Computed values

Crystal, Symmetry, Case, Theory, Result
Ti2MoNi, Cmmm, -, SG4, density of states within about 0.4 eV of the Fermi level 0.928 states/eV per atom
Al5NAs2PSb, Cm, -, r2SCAN, energy of formation -0.57 eV per atom
ZnCu2SnTe3Se, Cm, -, PBEsol, energy of formation -0.21 eV per atom
Ni5Al3, Cmmm, +3% equibiaxial strain in (010), r²SCAN+rVV10, volume 11.5 Å³ per atom